DFT results

bare β-Si3N4(10-10), surface Si atom (bonded to 3 N, and to Cl of the adsorbate; 0.1 Å above the adsorbate-free surface's top heavy atom) beside intact adsorbed HCl, coverage 0.76 per nm²; HSE06 ΔSCF on r2SCAN+rVV10 geometries (remark: its lab check passed, but had no case like this; at best metastable, as a reacted form is lower); Si 2p3/2 BE (vs. E_vac of the adsorbate-free surface, one-point calibration to experiment) 108.50 eV; Si 2p3/2 CLS relative to the substrate component 1.07 eV
dried a-SiO2 with strained, exposed Si atoms and 1.4 free OH groups per nm², surface Si atom (bonded to 4 O, and to N of the adsorbate; 1.0 Å below the adsorbate-free surface's top heavy atom) beside intact adsorbed Zr(NMe2)4, coverage 0.69 per nm²; HSE06 ΔSCF on r2SCAN+rVV10 geometries (remark: its lab check passed, but had no case like this; one small patch, and a learned potential made the glass; the surface is metastable, as it has a lower form); Si 2p3/2 BE (vs. E_vac of the adsorbate-free surface, one-point calibration to experiment) 108.54 eV; Si 2p3/2 CLS relative to the substrate component -0.31 eV
Si(100)-(2×1), with one H on each dimer atom, surface Si atom (bonded to 2 Si, and to O and Cl of the adsorbate; 0.6 Å above the adsorbate-free surface's top heavy atom) beside intact adsorbed MoOCl4, coverage 0.85 per nm²; HSE06 ΔSCF on r2SCAN+rVV10 geometries (remark: its lab check passed, but had no case like this; partly dissociated, with a bond stretched by over 18%; at best metastable, as a reacted form is lower; a bond of the surface opens); Si 2p3/2 BE (vs. E_vac of the adsorbate-free surface, one-point calibration to experiment) 105.90 eV; Si 2p3/2 CLS relative to the substrate component 1.99 eV
H-terminated Si0.5Ge0.5(100)-(2×1) (one H per dimer atom), surface Si atom (bonded to 3 Ge, and to N of the adsorbate; level with the adsorbate-free surface's top heavy atom) beside reacted NH (turned into NH2 (with H from the slab, on Si)), coverage 0.82 per nm²; PBEsol ΔSCF on r2SCAN+rVV10 geometries (remark: one random arrangement of the alloy; other products may be lower); Si 2p3/2 BE (vs. E_vac of the adsorbate-free surface, one-point calibration to experiment) 104.63 eV; Si 2p3/2 CLS relative to the substrate component 0.55 eV
pristine NiSi(010) in the Pnma setting with b as the smallest lattice parameter, surface Si atom (bonded to 4 Ni, and to F of the adsorbate; 0.1 Å below the adsorbate-free surface's top heavy atom) beside intact adsorbed TaF5, coverage 0.89 per nm²; r2SCAN ΔSCF on r2SCAN+rVV10 geometries (remark: its lab check passed, but had no case like this; the thin slab distorts; the surface is metastable, as it has a lower form; partly dissociated, with a bond stretched by over 18%; at best metastable, as a reacted form is lower); BE(Si 2p3/2) relative to the Fermi edge with single-line experimental calibration 100.58 eV; Si 2p3/2 CLS relative to the substrate component 1.02 eV; initial-state part of BE(Si 2p3/2) − BE(substrate Si 2p3/2) 0.83 eV; final-state contribution to the Si 2p3/2 core-level shift relative to the substrate peak 0.19 eV